Crystal; Space group; Functional; Average volume per atom [Å3/atom]
LiNi6Ga6; P6/mmm; r²SCAN; 13.0